DFT results

r²SCAN+rVV10//rev-vdW-DF2 run on the reaction CH3CO* + O* → CH2CO* + OH* on Ir(211) (remark: not checked against measurements) finished: energy change of the surface reaction, each species adsorbed on its own = 0.32 eV
LAK on r²SCAN+rVV10 geometries run on arsenic-doped 2H-WS2 (P63/mmc) at a doping level of 5.7×10²⁰ atoms/cm³ (1.56% S-site substitution), bulk layered host at its undoped r2SCAN+rVV10 lattice constants, regularly spaced neutral dopants, without spin-orbit effects (remark: the same calculation in HSE06 missed its lab check) finished: theoretical Eg(doped) − Eg(undoped), taken between host-like band edges = -0.046 eV
r²SCAN+rVV10 run on Ru(0001), with a quarter layer of O in hcp hollows (2×2), C atom (bonded to H, C and S, and to O of the surface) of intact adsorbed thiophene, coverage 0.99 per nm² (remark: partly dissociated, with a bond stretched by over 18%; a bond of the surface opens) finished: d_C-H = 1.10 Å, r(C-C) = 1.51 Å, d_C-S = 2.04 Å, r(C_ads–O_surf) = 1.32 Å, vertical position with respect to the top non-H surface atom prior to adsorption = 1.5 Å
DFT (LDA) run on wurtzite AlN with Be on 12.5% of the cation sites and Zr on 12.5% of the cation sites, stress-free, one quasi-random Al36Be6Zr6N48 cell (remark: the same calculation in r2SCAN+rVV10 missed its lab check; linear only in small fields; linear only in small strains; functionals disagree widely) finished: electromechanical coupling coefficient k_t² = 14.0 %